Simulation summary

| Crystal | Space group | Case | Method | Remark | Result |
|---|---|---|---|---|---|
| SiH2I2 on Co/Si-terminated CoSi(100) with 4.3 preadsorbed PF3 per nm² | - | 1.17 nm² of surface per periodic cell | rev-vdW-DF2 | this method missed its lab check on clean surfaces; an adsorbate has partly split; an adsorbed state may be short-lived; it may split as it lands; it binds differently on the clean surface | ΔE_ads relative to the clean surface (positive = weaker adsorption) 1.58 eV |
| diamond cubic elemental silicon | Fd-3m, cubic | S_Si–B_Si complex, lowest-energy configuration for each charge state | DD-r²SCAN | - | relaxation volume ΔV_rel of the 0 charge state -12.4 Å³; slope of the defect formation energy versus biaxial strain in the (001) plane (tensile positive) for charge state 0 97 meV/%; lowest slope of formation energy vs. tensile strain among defect orientations, uniaxial stress along [110], charge 0 -4 meV/%; rate of change of the formation energy with uniaxial-stress tensile strain along [110], q = 0, highest value over orientations 94 meV/% |
| orthorhombic SnCu3 | Pmmn, orthorhombic | D0a with b < c < a, relaxed shear, slip plane (010), shear direction [001] | r2SCAN | this method missed its lab check | ideal shear strength τ_max (first peak of true stress vs. strain) 4.80 GPa; ideal-strength-to-shear-modulus ratio 0.083 |
| interstitial O in the near-interface region of the Al2SiO5/GaN(0001) system | - | 0.0 Å into the amorphous Al2SiO5 from interface 2, the N face, (000-1), of GaN against Al2SiO5, bonded to 1 Al + 3 Ga at charge +2, bonded to 1 Ga + 2 Si at charge -2 | HSE06 | one site in one model; its depth differs with its charge; this method missed its lab check | effective correlation energy U_eff at charge state 0 2.73 eV |
| TiN(111), with a full layer of NH in the places of the next N | - | N atom (in C4H12NSi; bonded to 2 C and Si) of the adsorbed product of the step N-H* + SiH2(NEt2)2 → N-SiH2(NEt2)* + HNEt2, coverage 1.08 per nm² | r²SCAN on r²SCAN+rVV10 geometries | an idealized termination; the product may have lower forms; the hole is probably overscreened in this small cell | final-state Bader charge of N, including the core-hole charge -1.32 e; increase in the adsorbate's Bader electron population with the core hole (an overestimate of the charge transfer) 0.37 |
| tetragonal BaTiO3 (barium titanium oxide) | P4mm, tetragonal | tetragonal perovskite, sheared along [100] on the (011) plane, otherwise stress-free | r2SCAN | in r2SCAN the structure is unstable, or nearly so, even before it's strained | change in volume when sheared to 1.4% strain 0.4 %; change in volume when sheared to 1.92% strain 0.5 %; change in volume when sheared to 2.4% strain 0.5 %; change in volume when sheared to 3.5% strain 0.7 %; change in volume when sheared to 7% strain 1.4 %; change in volume when sheared to 10.5% strain 2.5 % |
| gas-phase protonolysis TS for Co(CH2CHCH2)(CO)3 + (CH3)3CNH2 → Co((CH3)3CNH)(CO)3 + CH3CHCH2 | - | triplet channel | ωB97X-D3(BJ) | - | r(Co–C) for the bond being broken 2.77 Å; Mayer bond order of the breaking Co–C bond 0.36; r(H–N) for the bond being broken 1.31 Å; Mayer bond order of the breaking H–N bond 0.41; bond-forming Co···N distance 2.01 Å; MBO(Co···N) for the bond being formed 0.56 |
| orthorhombic RhSi (rhodium monosilicide) | Pnma, orthorhombic | gallium diffusing by the vacancy mechanism, at a Si lattice site with a paired Si vacancy, cell axes ordered b < a < c | PBEsol on r²SCAN geometries | not checked against measurements; activation energies built on it missed their lab check | diffusion barrier along [010] 0.91 eV; upper bound on the barrier to 3D long-range migration, E_m 1.99 eV; highest transition-state energy among the impurity hops, referenced to the ground-state impurity–vacancy complex 0.86 eV |